compound & symmetry & case & functional & result \\
\hline
wurtzite GaN & P6_3mc & Re_Ga defect, charge +1, spin 1/2, about Cs symmetry, nucleus: Ga with 4 N at 1.94 to 1.98 Å, 3.28 Å from the atom with the most spin, mean of 2 alike & HSE06 & CQ(⁶⁹Ga) 8.56 MHz; EFG asymmetry parameter η 0.27; Voronoi spin population of the atom 0.006 electrons; PAW-sphere s spin population of the atom 0.002 electrons; spin-up minus spin-down p occupation in the atom's PAW sphere 0.004 electrons; d-orbital spin population in the atom's PAW sphere 0.001 electrons \\
beta-Ga2O3 & C2/m & In on Ga's site next to a vacancy of Ga, charge -2, spin 1/2, on the Ga site with 4 O at a mean 1.84 Å and the Ga site with 6 O at a mean 2.00 Å, about Cs symmetry, nucleus: Ga with 6 O at 1.87 to 2.19 Å, part of the defect, 6.53 Å from the atom with the most spin & HSE06 & CQ(⁶⁹Ga) -36.9 MHz; EFG asymmetry parameter η 0.59; Voronoi spin population of the atom 0.000 electrons \\